| Formula | Symmetry | System | Theory | Remark | Result | measured |
|---|---|---|---|---|---|---|
| Cd5SeTe4 | I-4 | - | DFT (PBEsol) | doubtful | mean lattice thermal conductivity at 300 K 4.913 W/(m K); lattice thermal conductivity across the c axis at 300 K 4.941 W/(m K); lattice thermal conductivity along the c axis at 300 K 4.858 W/(m K); mean lattice thermal conductivity at 300 K with a single isotope of each element 4.965 W/(m K) | - |
| MgCdZn2O4 | Amm2 | - | DFT (PBEsol) | doubtful: two programs disagree under PBEsol | mean lattice thermal conductivity at 300 K 8.392 W/(m K); mean lattice thermal conductivity at 300 K with a single isotope of each element 8.672 W/(m K) | - |
| rock-salt magnesium selenide | Fm-3m | - | DFT (PBEsol) | - | mean lattice thermal conductivity at 300 K 11.98 W/(m K); mean lattice thermal conductivity at 300 K with a single isotope of each element 12.34 W/(m K) | - |
| TeSbI | P3m1 | - | r²SCAN+D3(BJ) | doubtful | mean lattice thermal conductivity at 300 K 2.102 W/(m K); lattice thermal conductivity across the c axis at 300 K 2.827 W/(m K); lattice thermal conductivity along the c axis at 300 K 0.654 W/(m K); mean lattice thermal conductivity at 300 K with a single isotope of each element 2.111 W/(m K) | - |
| Mg2CdC3N6 | C2/m | - | DFT (r2SCAN) | doubtful: two programs disagree under PBEsol | mean lattice thermal conductivity at 300 K 8.409 W/(m K); mean lattice thermal conductivity at 300 K with a single isotope of each element 8.500 W/(m K) | - |
| 15R-zinc(II) sulfide | - | - | PET-MAD-S 1.6 (machine-learned potential) | - | mean lattice thermal conductivity at 300 K 33.71 W/(m K); lattice thermal conductivity across the c axis at 300 K 35.35 W/(m K); mean lattice thermal conductivity at 300 K with a single isotope of each element 37.48 W/(m K) | ZnS (F-43m): thermal conductivity 27 W/(m K) (m-ZnS grade); ZnS (wurtzite, P63mc): thermal conductivity 27 W/(m K) (in the basal plane) |
| magnesium telluride | P4_2/mnm | pressurized to 4 GPa | DFT (PBEsol) | - | mean lattice thermal conductivity at 300 K 11.18 W/(m K); lattice thermal conductivity across the c axis at 300 K 11.14 W/(m K); lattice thermal conductivity along the c axis at 300 K 11.24 W/(m K); mean lattice thermal conductivity at 300 K with a single isotope of each element 11.62 W/(m K) | - |
| ScCu2InO4 | P-3m1 | - | PET-OMat-S (machine-learned potential) | - | mean lattice thermal conductivity at 300 K 16.26 W/(m K); lattice thermal conductivity across the c axis at 300 K 14.73 W/(m K); lattice thermal conductivity along the c axis at 300 K 19.33 W/(m K); mean lattice thermal conductivity at 300 K with a single isotope of each element 16.64 W/(m K) | - |